{"compound": "amorphous 70.7HfO₂–12.2Y₂O₃–9.8Nb₂O₅–7.3ZrO₂ (mol%)", "method": "r2SCAN+rVV10", "remark": "a learned potential made the glass", "harmonic vibrational heat capacity per unit mass at 500 K [kJ/(kg K)]": 0.384, "harmonic vibrational heat capacity per unit mass at 600 K [kJ/(kg K)]": 0.396}
{"compound": "amorphous Fe₇₄B₂₆", "method": "r²SCAN", "remark": "a learned potential made the glass", "harmonic vibrational heat capacity per unit mass at 500 K [kJ/(kg K)]": 0.525, "harmonic vibrational heat capacity per unit mass at 600 K [kJ/(kg K)]": 0.536}
{"compound": "amorphous P₁₁Se₈₉", "method": "r2SCAN+rVV10", "remark": "a learned potential made the glass", "harmonic vibrational heat capacity per unit mass at 100 K [kJ/(kg K)]": 0.233, "harmonic vibrational heat capacity per unit mass at 150 K [kJ/(kg K)]": 0.275, "harmonic vibrational heat capacity per unit mass at 200 K [kJ/(kg K)]": 0.298, "harmonic vibrational heat capacity per unit mass at 250 K [kJ/(kg K)]": 0.310, "harmonic vibrational heat capacity per unit mass at 300 K [kJ/(kg K)]": 0.318, "harmonic vibrational heat capacity per unit mass at 400 K [kJ/(kg K)]": 0.326}
{"compound": "amorphous Fe76B16Ta8", "method": "r²SCAN", "remark": "a learned potential made the glass", "harmonic vibrational heat capacity per unit mass at 100 K [kJ/(kg K)]": 0.202, "harmonic vibrational heat capacity per unit mass at 150 K [kJ/(kg K)]": 0.280, "harmonic vibrational heat capacity per unit mass at 200 K [kJ/(kg K)]": 0.326, "harmonic vibrational heat capacity per unit mass at 250 K [kJ/(kg K)]": 0.354, "harmonic vibrational heat capacity per unit mass at 300 K [kJ/(kg K)]": 0.372, "harmonic vibrational heat capacity per unit mass at 400 K [kJ/(kg K)]": 0.393}